Calculated properties

a mean-field microkinetic model on rev-vdW-DF2 (worse than guessing on published processes) run on thermal ALD of CuAl2 on Al/Cu-terminated θ-CuAl2(101) from Cu(hfac)(vtms), then AlI3, then H2, doses: 10 Pa for 2 s then 100 Pa for 10 s then 100 Pa for 10 s, with 5 s purges, hfac: hexafluoroacetylacetonate, vtms: vinyltrimethylsilane, SiC5H12 (remark: this model missed its lab check; the precursor already loosens a ligand as it lands; the model has no sink for the precursor's carbon, so any that stays limits growth; saturation is unsure, as dense layers rebuild the surface; no growth of CuAl2, with solid AlF3 favoured; that may be false, as this functional puts deposition too far uphill) finished: net Al growth per cycle (100 °C) = 0.00 atoms/nm², net Cu growth per cycle (100 °C) = 0.00 atoms/nm²
a mean-field microkinetic model on optB88-vdW//rev-vdW-DF2 (worse than guessing on published processes) run on thermal ALD of ZrAl3 on Al-terminated D023-ZrAl3(110) from Zr(N(CH3)2)3Cp, then Al(CH3CH(CH2)CH3)3, doses: 10 Pa for 2 s then 100 Pa for 10 s, with 5 s purges (remark: this model missed its lab check; the model has no sink for the precursor's carbon, so any that stays limits growth; the cycles deposit an excess of the co-reactant's metal, with solid C favoured; the co-reactant alone keeps depositing its own metal; not yet steady) finished: net Al growth per cycle (200 °C) = 91 atoms/nm², net Zr growth per cycle (200 °C) = 0.00 atoms/nm²
a mean-field microkinetic model on rev-vdW-DF2 (worse than guessing on published processes) run on thermal ALD of NiAl on Al-terminated NiAl(100) from Ni(EtCp)2, then Al(CH3)2Cl, then H2, doses: 10 Pa for 2 s then 100 Pa for 10 s then 100 Pa for 10 s, with 5 s purges (remark: this model missed its lab check; the model has no sink for the precursor's carbon, so any that stays limits growth; the cycles deposit an excess of the co-reactant's metal, with solid C favoured; the co-reactant alone keeps depositing its own metal) finished: net Al growth per cycle (400 °C) = 20 atoms/nm², net Ni growth per cycle (400 °C) = 0.00 atoms/nm²
a mean-field microkinetic model on r2SCAN+rVV10//rev-vdW-DF2 (worse than guessing on published processes) run on thermal ALD of RuAl on Al/Ru-terminated RuAl(110) from Ru(EtCp)2, then AlH3(N(CH3)3), doses: 10 Pa for 2 s then 100 Pa for 10 s, with 5 s purges (remark: this model missed its lab check; the model has no sink for the precursor's carbon, so any that stays limits growth; the slab's lower magnetic state isn't used; the cycles deposit an excess of the co-reactant's metal, with solid Al4C3 favoured; the co-reactant alone keeps depositing its own metal) finished: net Al growth per cycle (100 °C) = 2.1e+06 atoms/nm², net Ru growth per cycle (100 °C) = 0.00 atoms/nm²
a mean-field microkinetic model on optB88-vdW//rev-vdW-DF2 (worse than guessing on published processes) run on Ni2Al3 thermal ALD (Ni(PF3)4/purge/Al(N(CH3)2)3/purge/H2/purge) on the Al-terminated (10-11) surface of Ni2Al3, doses: 10 Pa for 2 s then 100 Pa for 10 s then 100 Pa for 10 s, with 5 s purges (remark: this model missed its lab check; the cycles deposit an excess of the co-reactant's metal, with solid C favoured) finished: net Al growth per cycle (400 °C) = 3.4 atoms/nm², net Ni growth per cycle (400 °C) = 0.00 atoms/nm²
a mean-field microkinetic model on rev-vdW-DF2 (worse than guessing on published processes) run on thermal ALD of Al3Sc on Al/Sc-terminated Al3Sc(111) from Sc(N(CH3)2)3, then AlI3, then H2, doses: 10 Pa for 2 s then 100 Pa for 10 s then 100 Pa for 10 s, with 5 s purges (remark: this model missed its lab check; growth from the precursor alone may be false; the model has no sink for the precursor's carbon, so any that stays limits growth; saturation is unsure, as dense layers rebuild the surface; no growth of Al3Sc, with solid C favoured; that may be false, as this functional puts deposition too far uphill) finished: net Al growth per cycle (200 °C) = -0.020 atoms/nm², net Sc growth per cycle (200 °C) = -0.0066 atoms/nm²
a mean-field microkinetic model on r2SCAN+rVV10//rev-vdW-DF2 (worse than guessing on published processes) run on thermal ALD of CuAl on Al/Cu-terminated η2-CuAl(001) (axes b < c < a) from Cu(P(CH3)3)(acac), then Al(N(CH3)2)3, then H2, doses: 10 Pa for 2 s then 100 Pa for 10 s then 100 Pa for 10 s, with 5 s purges, acac: acetylacetonate (remark: this model missed its lab check; growth from the precursor alone may be false; the model has no sink for the precursor's carbon, so any that stays limits growth; saturation is unsure, as dense layers rebuild the surface; no growth of CuAl, with solid Al2O3 favoured; that may be false, as this functional puts deposition too far uphill; the co-reactant alone keeps depositing its own metal; a gap in growth may be false, as a full layer can jam in the model) finished: net Al growth per cycle (400 °C) = 0.00 atoms/nm², net Cu growth per cycle (400 °C) = 0.00 atoms/nm²
a mean-field microkinetic model on RPBE//rev-vdW-DF2 (worse than guessing on published processes) run on thermal ALD of CoAl on Al/Co-terminated CoAl(110) from Co(tmeda)Cl2, then AlI3, then H2, doses: 10 Pa for 2 s then 100 Pa for 10 s then 100 Pa for 10 s, with 5 s purges, tmeda: tetramethylethylenediamine (remark: this model missed its lab check; the model has no sink for the precursor's carbon, so any that stays limits growth; no growth of CoAl, with solid C favoured; that may be false, as this functional puts deposition too far uphill) finished: net Al growth per cycle (200 °C) = -0.068 atoms/nm², net Co growth per cycle (200 °C) = 0.10 atoms/nm²